Calculated properties

[r2SCAN+rVV10] Be/Ti co-doped zinc-blende AlN (8.33% Be and 8.33% Ti, as fractions of cation sites), stress-free, one quasi-random Al40Be4Ti4N48 cell (remark: not checked against measurements): unit-cell edge length a = 4.357 angstrom
[binary-encounter-Bethe (BEB) theory on G0W0 levels//ωB97X-D3(BJ)] gaseous VO(OH), name: hydroxooxovanadium (remark: not checked against measurements): total EI cross section (10 eV) = 0.0985 Å², total EI cross section (12 eV) = 0.363 Å², total EI cross section (15 eV) = 1.44 Å², total EI cross section (20 eV) = 3.07 Å², total EI cross section (30 eV) = 5.25 Å², total EI cross section (50 eV) = 7.23 Å²
[rev-vdW-DF2] the reaction RhCl(CO)* → RhCl* + CO* on Rh(211) precovered with 5.6 CO per nm², 1.07 nm² cell (remark: this method missed its lab check on clean surfaces' barriers; the saddle has no imaginary mode on a rigid slab; the saddle is mainly another motion than the bond's breaking): activation energy of the reverse reaction from the separately adsorbed products = 0.15 eV, change in apparent activation energy relative to the clean surface, both measured from the gas phase = 0.41 eV
[r2SCAN+rVV10] a-SiO2 terminated by OH at an areal density of 4.1 nm⁻², band of the Si-O stretch of OH bonded to Si (the lower in wavenumber of 2 such; one mode per cell) at the reacting site before the step O-H* + O-Hf(NEtMe)3* → (O)2Hf(NEtMe)2* + HNEtMe (earlier: Hf(NEtMe)4 binds at O-H and loses NEtMe as HNEtMe), 1.5 nm² cell (remark: not checked against measurements; one small patch, and a learned potential made the glass; less sure, as it couples to atoms that were held): per-cell infrared absorption intensity for light polarized normal to the surface = 9.5 km/mol
[RPBE//r2SCAN+rVV10] clean (110) surface of InP, etch step (*P)2(*PBr)InBr → the surface without it + InBr(g) (InBr leaving; once the site has reacted with 1 Br2), 1.47 nm² cell (remark: not checked against measurements): reaction energy to the separated products = 1.44 eV
[r2SCAN meta-GGA] a-Ga-Zn-O (cation ratio Ga:Zn = 1:2), O atom (bonded to 1 Ga and 2 Zn; 3.57 Å from the defect) at an O vacancy (charge +2; the missing O was bonded to 1 Ga and 2 Zn; nearest metals Ga at 1.9 Å, Zn at 2.6 Å, Zn at 3.0 Å, Ga at 3.0 Å and Zn at 3.6 Å) (remark: such values missed their lab check; a learned potential made the glass): ¹⁷O quadrupolar coupling constant C_Q = 3.21 MHz, quadrupole asymmetry parameter η = 0.51
[rev-vdW-DF2//r2SCAN+rVV10] Cl/Si(100)-(2×1) with Cl-Si-Si-Cl dimers, etch step (*Si)SiCl3 + H2O(g) → *SiH + SiCl3(OH)(g) (H2O breaking the last Si-Si back bond; once the site has reacted with 2 Cl2), 1.18 nm² cell (remark: not checked against measurements; includes the strain of a crowded layer): E_ads of the reactant (negative if bound) = -0.16 eV
[r2SCAN+rVV10//rev-vdW-DF2] Co(CO)3(NO)* → Co(CO)3* + NO* on Si-terminated CoSi2(111) with 3.6 CO nm⁻² preadsorbed, 1.12 nm² cell (remark: the same calculation in rev-vdW-DF2 missed its lab check on clean surfaces' barriers; the path may rise further; only an estimate, as no saddle converged): intrinsic activation energy of the surface step, from the adsorbed reactant = 1.26 eV
[r2SCAN meta-GGA] Mo(110)/bcc-Ta(110) (coincidence interface, interfacial solute: Ga), one solute atom per 0.63 nm², matched at 9:8 surface cells, rotated by 19.5°, Ta strained by 1.1% and 1.1% (remark: this method missed its lab check; an idealized interface, with no sites tried inside the Ta; an atom of the conductor has entered the other material): Rice-Wang strengthening energy per solute atom (positive = strengthening, negative = embrittling), solute remaining on the Mo surface = -1.23 eV, solute-induced change in work of separation, with the solute on the Mo side after fracture = -0.31 J/m2
[optB86b-vdW on r2SCAN geometries] ZrB2 in P6/mmm, no. 191, Pd impurity, rich limits set by the pure elements or spontaneous vacancies, ignoring other compounds (remark: the same calculation in r2SCAN missed its lab check; may not be converged with the cell's size; this route is in doubt): equilibrium Ea for Zr-vacancy-assisted diffusion from the ground-state site, Zr-rich = 12.20 eV, equilibrium activation energy for diffusion by the Zr vacancy mechanism, relative to its most stable site (B-rich limit) = 6.42 eV
[rev-vdW-DF2] the reaction ScBr3* → ScBr2* + Br* on Sc/Si-terminated ScSi(010) (axes c < a < b): Sc–Br distance in the transition state, breaking bond = 3.67 angstrom, ν‡ (magnitude of the imaginary frequency, fixed slab) = 67 cm^-1, net QTAIM charge on the adsorbate in the transition state = -0.96 e, ZPE(TS) − ZPE(reactant state) = -0.01 eV
[r2SCAN with a full core hole] amorphous In-Zn oxide (In:Zn = 1:1), O atom (neighbours In at 2.01 Å (which has 4 O), In at 2.07 Å (6 O), In at 2.10 Å (6 O)), defect-free, quenched sample 7, 1 eV broadening, energy scale calibrated to ZnO's measured peak (remark: not checked against measurements; a learned potential made the glass): maximum cross-section σ_max of the 1st of 4 O K-edge absorption peaks = 0.89 Mb, σ_peak (O K-edge, 2nd of 4 peaks) = 0.67 Mb, O K-edge XANES intensity at the top of peak 3 of 4 (as a cross section) = 0.72 Mb, O K-edge absorption cross section at the 4th of 4 peaks = 0.37 Mb
[optB88-vdW//rev-vdW-DF2] the reaction N2O* → NO* + N* on Pt(111) (remark: not checked against measurements): ΔE_rxn (species adsorbed separately) = -0.93 eV
[RPBE//rev-vdW-DF2] the reaction SiH3Cl* → SiH3* + Cl* on Si-terminated Mo3Si(110) precovered with 3.0 CO per nm², 1.35 nm² cell (remark: not checked against measurements): ΔE_rxn (species adsorbed separately) = 0.11 eV
[HSE06 hybrid DFT] zinc-blende GaP in F-43m, Sc migration by the vacancy mechanism, path: the lowest for long-range travel, on Ga's site, paired with a vacancy of Ga, charge -3 (remark: a rival form or path lies close; not checked against measurements): lowest eigenvalue of the saddle-point elastic dipole tensor relative to the orientation-averaged ground state (positive for lattice expansion) = -6.6 eV, intermediate principal value of the saddle-point elastic dipole tensor relative to the orientation-averaged ground state (positive = expansive) = 0.3 eV, largest eigenvalue of ΔPij = Pij(saddle) − ⟨Pij(ground state)⟩ averaged over orientations (positive for lattice expansion) = 3.9 eV
[PBEsol on HSE06 geometries] wurtzite AlN in P6_3mc, no. 186, Ge(Al)-Ge(Al) complex, charge +1, spin 1/2, about Cs symmetry, nucleus: Ge with 4 N at 1.82 to 1.89 Å, part of the defect, 3.22 Å from the atom with the most spin (remark: this charge is never the stable one; rough, as it's sensitive to the k-mesh; the isotropic part lacks core polarization): ⁷³Ge Fermi contact hyperfine interaction = -8.39 MHz, anisotropic ⁷³Ge hyperfine coupling constant b (A∥ = a + 2b) = -1.18 MHz
[rev-vdW-DF2] adsorbed CH3I → adsorbed CH3 + adsorbed I on θ-CuAl2(101) with Al/Cu termination (remark: this method missed its lab check): intrinsic activation energy of the surface step, from the adsorbed reactant = 0.61 eV, energy of the activated complex relative to the reactant in the gas phase = 0.17 eV
[transition-state theory with Eckart tunneling on ωB97M-V//ωB97X-D3(BJ)] the gas-phase reaction Si(CH3)3(N(CH3)2) + SiCl(OSiH3)3 → SiCl(CH3)3 + Si(OSiH3)3(N(CH3)2), second reactant: a molecular model of a chloride; surface modeled: silica (remark: not checked against measurements; part of the path wasn't followed, so the barrier may be higher): log10 k at 100 °C (high-pressure limit, k in cm³ molecule⁻¹ s⁻¹) = -31.7, log10 k at 200 °C (high-pressure limit, k in cm³ molecule⁻¹ s⁻¹) = -28.9, log10 k at 300 °C (high-pressure limit, k in cm³ molecule⁻¹ s⁻¹) = -27.0, log10 k at 400 °C (high-pressure limit, k in cm³ molecule⁻¹ s⁻¹) = -25.6
[rev-vdW-DF2] bare wurtzite ZnO(10-10), ordered monolayer of the carboxylic acid C9H18O2 (R-COOH → RCOO* + H*, R = octyl, H* on a surface anion) (remark: this kind of calculation missed its lab check): packing density with the lowest energy per molecule among 2.98, 3.98 and 4.47 = 2.98 molecules/nm²
[PBEsol + non-self-consistent spin-orbit coupling on rescaled r2SCAN geometries] PdSi in Pnma, no. 62, isolated 0.86 nm thick (010) slab, 5 atomic layers, 300 K, current along [100] (remark: not checked against measurements): ballistic-limit G/W (chemical potential shift Δμ = -0.2 eV) = 5.74 G₀/nm, ballistic-limit G/W (chemical potential shift Δμ = -0.1 eV) = 5.60 G₀/nm, ballistic-limit G/W (chemical potential shift Δμ = +0.1 eV) = 4.93 G₀/nm, ballistic-limit G/W (chemical potential shift Δμ = +0.2 eV) = 4.18 G₀/nm
[r2SCAN meta-GGA] interstitial B at the Σ3 (111)[1-10] symmetric tilt grain boundary in fluorite NiSi2, one solute atom per 0.88 nm² (remark: not checked against measurements; on the faces it's nearly two separate defects): change in Griffith work of interfacial separation per solute atom (Rice-Wang, negative if embrittling), solute kept at the site where cleavage finds it = 1.21 eV, W_sep(segregated) − W_sep(clean), as-cleaved solute position = 0.22 J/m2, E_seg^FS of an interstitial solute from bulk NiSi2, solute kept at its as-cleaved position (negative = bound) = -2.18 eV
[HSE06 on r2SCAN geometries] a-In–Ga–Zn–O with cation ratio In:Ga:Zn = 1:2:1, Ga atom (neighbours O at 1.87, 1.88, 1.90 and 2.02 Å; nearest metal Zn at 2.83 Å; 1.85 Å from the defect) at an O vacancy with one H 3.7 Å away (charge 0; as H on metal; the missing O was bonded to 1 In and 2 Ga; the metals nearest to the vacant site are In at 1.7 Å, Ga at 1.8 Å, In at 2.7 Å, Ga at 2.8 Å and Ga at 3.2 Å) (remark: not checked against measurements; a learned potential made the glass; it may ionize in a larger cell; this method's Ga and In couplings were 30 to 70% too small in two measured radicals; the isotropic part lacks core polarization; this form is never the stable one in HSE06): A_iso(⁶⁹Ga) = 885 MHz, ⁶⁹Ga hyperfine tensor eigenvalue closest to zero = 853 MHz, ⁶⁹Ga hyperfine principal value (intermediate in magnitude) = 857 MHz, principal ⁶⁹Ga HFCC (largest in magnitude) = 944 MHz
[r2SCAN+rVV10] amine-functionalized monoclinic HfO2(001) (3.8 bridging NH2 per nm², 3.8 bridging OH per nm²), band of the O-H stretch of hydrogen-bonded OH bonded to two Hf (one mode per cell) at the reacting site after the step N-H* + SiMe3(NMe2) → N-SiMe3* + HNMe2, 1.1 nm² cell (remark: such values missed their lab check in r2SCAN+rVV10; the product may have lower forms; rough for a hydrogen-bonded group): anharmonic wavenumber estimated from a Morse potential = 2674 cm^-1
[r2SCAN+rVV10//rev-vdW-DF2] (CH3)2NNH2 adsorbed on Mo(110) precovered with 2.3 acac per nm², 1.75 nm² cell, acac: acetylacetonate (remark: the same calculation in rev-vdW-DF2 missed its lab check on clean surfaces; the layer has a lower arrangement that the search missed): adsorption energy E_ads (negative = bound) = -1.39 eV